HSE06+D3(BJ) gives a two-dimensional crystal of BaV2F12 [No. 1] (1-layer-thick film) a calculated energy gap of 4.99 eV.